Calculated properties

Q: What does harmonic transition-state theory on RPBE//rev-vdW-DF2 give for the reaction SiBr2(CH3)2* → SiBr(CH3)2* + Br* on Mo(110) (remark: the barrier may be too low, as DFT didn't follow the whole path; the reactant is unbound in this method, so this means little)?
A: The log10(kf/s⁻¹) at 200 °C is 9.4, the log10(kf/s⁻¹) at 300 °C is 9.9 and the log10(kf/s⁻¹) at 400 °C is 10.3.

Q: What does scalar-relativistic PBE0 give for an isolated neutral V–Ir atom pair (collision: head-on, energy: CM frame, electronic state: lowest found) (remark: not checked against measurements; lacks spin-orbit coupling, which matters here)?
A: The r_min at 1 eV is 1.591 Å, the r_min at 3 eV is 1.538 Å, the r_min at 10 eV is 1.424 Å, the r_min at 30 eV is 1.268 Å and the r_min at 100 eV is 1.054 Å.

Task: estimate the PBEsol result for the polar Pca2₁ phase of ZrO2 with 12.5 cat.% Y and compensating vacancies on 3.12% of O sites, the Y filling adjacent cation planes perpendicular to b in turn (lowest unconstrained ferroelectric switching pathway identified for 32 f.u., Zr28Y4O62 supercell, zero external stress) (remark: not checked against measurements; the polar phase is strongly distorted).
Answer: activation barrier for ferroelectric switching 4.7 meV per formula unit

Task: estimate the PBE0-D3(BJ)//ωB97X-D3(BJ) result for the gas-phase dissociation CH2I2 → CHI2 + H (remark: not checked against measurements).
Answer: bond strength (BDE, 0 K) 3.93 eV